Simulation summary

Crystal & System & Method & Result \\
\hline
gaseous WO2H(OiPr) & name: hydrido(isopropoxo)dioxotungsten & ωB97M-V without VV10//ωB97X-D3(BJ) & dipole moment 4.73 D \\
gaseous ReOCl2 & name: dichlorooxorhenium & ωB97M-V without VV10//ωB97X-D3(BJ) & dipole moment 0.59 D \\
gaseous AlH2(dmap) & dmap: 1-dimethylamino-2-propoxide & PBE0-D3(BJ) & dipole moment 5.27 D; HOMO energy -6.81 eV; calculated HOMO-LUMO gap 6.39 eV; zero-point energy 493.0 kJ/mol; standard entropy at 298 K 402 J/(mol K) \\
gaseous Ta(HCOO)Cl4 & - & ωB97X-D3(BJ) & dipole moment 1.87 D \\